MgO, Fe atom occupying a Mg lattice site, charge +1, spin 5/2, about Oh symmetry, nucleus: O with 1 Fe at 2.05 Å and 5 Mg at 2.12 to 2.18 Å, 2.05 Å from the atom with the most spin, mean of 6 alike by hybrid DFT (HSE06) => isotropic ¹⁷O hyperfine coupling a -10.1 MHz, axial ¹⁷O hyperfine coupling b (A∥ = a + 2b) -2.57 MHz, quadrupole coupling eQVzz/h of ¹⁷O -1.60 MHz, field-gradient asymmetry η 0.00, net spin on the atom (in its Voronoi cell) 0.113 electrons, net s spin on the atom (in its PAW sphere) 0.006 electrons
m-ZrO2 (-111) slab in vacuum (P21/c, 6 cation layers), 2 H2O adsorbed per face, 2 Y for Zr and 1 O vacancy per 44 Å² cell, dopants in the second cation layer by one-shot HSE06 on r2SCAN+rVV10 orbitals and geometries (remark: not checked against measurements; sensitive to the arrangement of H; the k-mesh can miss a band edge) => ionisation energy (face near the dopants) 6.96 eV, ionisation energy (far face) 7.35 eV, electron affinity (face near the dopants) 1.52 eV, electron affinity (far face) 1.91 eV, calculated band gap (counting any surface states) 5.44 eV